Computed values

According to MACE-MPA-0 (machine-learned potential), tetragonal Y₃RhZn₂ [P4/mmm, no. 123] has a stiffness matrix element C44 of 33.31 GPa, a Poisson's ratio (Hill) of 0.297, a polycrystalline longitudinal sound velocity of 4.221 km s⁻¹, an aggregate shear-wave velocity VS of 2.270 km s⁻¹ and a Debye temperature from elastic constants of 269.5 K.
At the SevenNet-0 (machine-learned potential) level, tetragonal Ti₅MoCo₄ [P4/mmm, no. 123] shows a stiffness matrix element C44 of 12.45 GPa, a Poisson's ratio (Hill) of 0.444, a polycrystalline longitudinal sound velocity of 5.392 km s⁻¹, an aggregate shear-wave velocity VS of 1.708 km s⁻¹ and a Debye temperature from elastic constants of 241.8 K.
At the PET-OMat-S (machine-learned potential) level, rhombohedral ordered Ge₀.₈Sn₀.₂Se₀.₄Te₀.₆ [R3̄m, no. 166] shows a stiffness matrix element C44 of 44.32 GPa, a Poisson's ratio (Hill) of 0.238, a polycrystalline longitudinal sound velocity of 3.716 km s⁻¹, an aggregate shear-wave velocity VS of 2.178 km s⁻¹ and a Debye temperature from elastic constants of 241.8 K.
According to MACE-MPA-0 (machine-learned potential), hexagonal Ba₂CoNiSb₂ [P6̄m2, no. 187] has a stiffness matrix element C44 of 20.93 GPa, a Poisson's ratio (Hill) of 0.312, a polycrystalline longitudinal sound velocity of 3.420 km s⁻¹, an aggregate shear-wave velocity VS of 1.788 km s⁻¹ and a Debye temperature from elastic constants of 193.9 K.
At the EAM (force field) level, Au5Cu3 [I4mm] shows a stiffness matrix element C44 of 58.90 GPa, a Poisson's ratio (Hill) of 0.396, a polycrystalline longitudinal sound velocity of 3.433 km s⁻¹, an aggregate shear-wave velocity VS of 1.425 km s⁻¹ and a Debye temperature from elastic constants of 194.0 K.
At the SevenNet-0 (machine-learned potential) level, rhombohedral Sc₄Pd₃ [R3̄m, no. 166] shows a stiffness matrix element C44 of 18.69 GPa, a Poisson's ratio (Hill) of 0.421, a polycrystalline longitudinal sound velocity of 4.318 km s⁻¹, an aggregate shear-wave velocity VS of 1.596 km s⁻¹ and a Debye temperature from elastic constants of 198.3 K.
At the MACE-MPA-0 (machine-learned potential) level, tetragonal TiCr₂Ag₉ [P4/mmm, no. 123] (on the lattice of TiCr2Pt9) shows a stiffness matrix element C44 of 88.05 GPa, a Poisson's ratio (Hill) of 0.381, a polycrystalline longitudinal sound velocity of 5.191 km s⁻¹, an aggregate shear-wave velocity VS of 2.273 km s⁻¹ and a Debye temperature from elastic constants of 308.3 K.
At the EAM (force field) level, tetragonal ZrPt₆Al [P4/mmm, no. 123] shows a stiffness matrix element C44 of 35.81 GPa, a Poisson's ratio (Hill) of 0.425, a polycrystalline longitudinal sound velocity of 3.685 km s⁻¹, an aggregate shear-wave velocity VS of 1.327 km s⁻¹ and a Debye temperature from elastic constants of 177.7 K.
According to PET-OMAD-S (machine-learned potential), MgAl2B6 [P6/mmm] has a stiffness matrix element C44 of 41.34 GPa and a Poisson's ratio (Hill) of 0.204.
At the DFT (PBEsol) level, Mn8C [Fm-3m] (remark: doubtful) shows a stiffness matrix element C44 of 167.9 GPa, a maximum site-projected spin moment of 1.975 Bohr magnetons, a Poisson's ratio (Hill) of 0.274, a polycrystalline longitudinal sound velocity of 6.637 km s⁻¹, an aggregate shear-wave velocity VS of 3.705 km s⁻¹ and a Debye temperature from elastic constants of 566.9 K.
According to PET-OMat-S (machine-learned potential), trigonal HgCuBrI [P3m1, no. 156] has a stiffness matrix element C44 of 2.22 GPa, a Poisson's ratio (Hill) of 0.406, a polycrystalline longitudinal sound velocity of 2.121 km s⁻¹, an aggregate shear-wave velocity VS of 0.844 km s⁻¹ and a Debye temperature from elastic constants of 88.53 K.
According to rigid-ion Morse (force field), NiCr2SnO6 [R3] has a stiffness matrix element C44 of 103.5 GPa, a Poisson's ratio (Hill) of 0.290, a polycrystalline longitudinal sound velocity of 7.527 km s⁻¹, an aggregate shear-wave velocity VS of 4.093 km s⁻¹ and a Debye temperature from elastic constants of 621.2 K.
At the PET-OMat-S (machine-learned potential) level, trigonal NaTlZn₂P₂ [P3̄m1, no. 164] shows a stiffness matrix element C44 of 14.04 GPa, a Poisson's ratio (Hill) of 0.241, a polycrystalline longitudinal sound velocity of 3.750 km s⁻¹, an aggregate shear-wave velocity VS of 2.192 km s⁻¹ and a Debye temperature from elastic constants of 255.4 K.
At the MACE-MPA-0 (machine-learned potential) level, tetragonal ordered In₀.₂₅Ga₀.₅Al₀.₂₅Sb [I4̄, no. 82] shows a stiffness matrix element C44 of 32.62 GPa, a Poisson's ratio (Hill) of 0.291, a Vickers hardness (empirical model) of 3.526 GPa, a polycrystalline longitudinal sound velocity of 3.940 km s⁻¹, an aggregate shear-wave velocity VS of 2.140 km s⁻¹ and a Debye temperature from elastic constants of 225.6 K.
At the SevenNet-l3i5 (machine-learned potential) level, tetragonal IrCoSi [P4/nmm, no. 129] shows a stiffness matrix element C44 of 49.11 GPa, a Poisson's ratio (Hill) of 0.409, a polycrystalline longitudinal sound velocity of 5.426 km s⁻¹, an aggregate shear-wave velocity VS of 2.132 km s⁻¹ and a Debye temperature from elastic constants of 311.1 K.
At the SevenNet-l3i5+D3(BJ) (machine-learned potential) level, rhombohedral La₆IrO₁₂ [R3̄, no. 148] shows a stiffness matrix element C44 of 43.92 GPa, a Poisson's ratio (Hill) of 0.334, a polycrystalline longitudinal sound velocity of 5.181 km s⁻¹, an aggregate shear-wave velocity VS of 2.584 km s⁻¹ and a Debye temperature from elastic constants of 343.4 K.
At the DFT (PBEsol) level, ScMnPd6 [P4/mmm] shows a stiffness matrix element C44 of 98.12 GPa, a Poisson's ratio (Hill) of 0.326, a polycrystalline longitudinal sound velocity of 5.057 km s⁻¹, an aggregate shear-wave velocity VS of 2.570 km s⁻¹ and a Debye temperature from elastic constants of 349.1 K.
At the PET-OMat-S (machine-learned potential) level, rhombohedral CoB₂PbO₆ [R3̄, no. 148] shows a stiffness matrix element C44 of 48.56 GPa, a Poisson's ratio (Hill) of 0.287, a polycrystalline longitudinal sound velocity of 5.715 km s⁻¹, an aggregate shear-wave velocity VS of 3.121 km s⁻¹ and a Debye temperature from elastic constants of 471.6 K.
At the MACE-MPA-0 (machine-learned potential) level, tetragonal Zr₂CoPtCu₂In₂ [P4̄m2, no. 115] shows a stiffness matrix element C44 of 71.64 GPa, a Poisson's ratio (Hill) of 0.351, a polycrystalline longitudinal sound velocity of 4.413 km s⁻¹, an aggregate shear-wave velocity VS of 2.114 km s⁻¹ and a Debye temperature from elastic constants of 275.6 K.
At the GFN1-xTB (tight binding) level, rhombohedral V₆C₃P [R3, no. 146] shows a stiffness matrix element C44 of 59.09 GPa, a Poisson's ratio (Hill) of 0.346, a polycrystalline longitudinal sound velocity of 6.144 km s⁻¹, an aggregate shear-wave velocity VS of 2.984 km s⁻¹ and a Debye temperature from elastic constants of 451.0 K.
At the PET-OMat-S (machine-learned potential) level, tetragonal FeSi₅ [I4/mcm, no. 140] shows a stiffness matrix element C44 of 18.47 GPa, a Poisson's ratio (Hill) of 0.342, a polycrystalline longitudinal sound velocity of 6.657 km s⁻¹, an aggregate shear-wave velocity VS of 3.262 km s⁻¹ and a Debye temperature from elastic constants of 461.0 K.
According to SevenNet-0 (machine-learned potential), hexagonal Rb₂AgCuTe₂ [P6̄m2, no. 187] (on the lattice of K2AgCuTe2) has a stiffness matrix element C44 of 11.21 GPa, a Poisson's ratio (Hill) of 0.304, a polycrystalline longitudinal sound velocity of 3.138 km s⁻¹, an aggregate shear-wave velocity VS of 1.665 km s⁻¹ and a Debye temperature from elastic constants of 175.1 K.
According to SevenNet-0 (machine-learned potential), KIrSe2 [P-3m1] (on the lattice of KIrS2) has a stiffness matrix element C44 of 33.20 GPa, a Poisson's ratio (Hill) of 0.350, a polycrystalline longitudinal sound velocity of 3.966 km s⁻¹, an aggregate shear-wave velocity VS of 1.906 km s⁻¹ and a Debye temperature from elastic constants of 230.4 K.
At the PET-OMat-S (machine-learned potential) level, tetragonal Mg₂CuAlS₄ [I4̄2m, no. 121] shows a stiffness matrix element C44 of 33.00 GPa, a Poisson's ratio (Hill) of 0.326, a polycrystalline longitudinal sound velocity of 6.119 km s⁻¹, an aggregate shear-wave velocity VS of 3.109 km s⁻¹ and a Debye temperature from elastic constants of 377.2 K.